NiRh2Zn3 (space group P-3m1) by DFT-r2SCAN → color coordinate L* 80, CIE a* 0.00, CIE 1976 b* coordinate 3, C*$_{ab}$ 3
Ba$_2$SbZn (space group Amm2) by r²SCAN+rVV10 → volume dependence of the magnetic moment, ∂ln m/∂ln V -0.97, hydrostatic bulk modulus 28.6 GPa
AuGa$_4$La$_2$Ni$_3$ (space group P-4m2) by DFT-r2SCAN → La 5d contribution to N(E$_F$) in states per eV per La atom 0.90, La 4f contribution to N(E$_F$) in states per eV per La atom 0.090, Ni 3d contribution to N(E$_F$) in states per eV per Ni atom 0.63, Au 5d contribution to N(E$_F$) in states per eV per Au atom 0.15, Ga 4s contribution to N(E$_F$) in states per eV per Ga atom 0.051, Ga 4p contribution to N(E$_F$) in states per eV per Ga atom 0.61
ordered Hf$_{0.5}$Ti$_{0.5}$Se$_2$ (space group C2/m) by r²SCAN+rVV10 → V/N 23.7 A^3/atom
C15H20BrNO3 (space group P21) by r²SCAN+rVV10 → E(VB) − E(VB−1) 0.00 eV
Al$_2$CuLi$_2$ (space group R-3m) by DFT-r2SCAN → absorptive part ε$_2$ of the interband dielectric function averaged from 800 to 2500 nm 4.0
Ge$_3$Ni$_2$Zr (space group I4/mmm) by DFT-r2SCAN → ε$_1$ at 633 nm 0.88, imaginary part of the dielectric function at 633 nm 25
TiMn5Al4 (space group P4/mmm) by DFT-r2SCAN → DOS(E$_F$) 0.51 per eV per atom
HfNb$_2$Te$_2$ (space group I4/mmm) by r²SCAN+rVV10 → R at λ = 450 nm 47 %, R at λ = 550 nm 45 %, R at λ = 633 nm 41 %, R at λ = 650 nm 41 %
FeNi$_3$ (space group P-6m2) by DFT-r2SCAN → formation energy per atom 0.00 eV per atom
Rh2HfIn (space group I4/mmm) by DFT-r2SCAN → wavelength of the reflectance dip 480 nm, reflectivity at the dip wavelength 43 %
B$_3$CoMn (space group Cmcm) by r²SCAN + SOC → magnetocrystalline anisotropy constant 0.29 MJ/m³, E$_{MCA}$ 0.070 meV per magnetic atom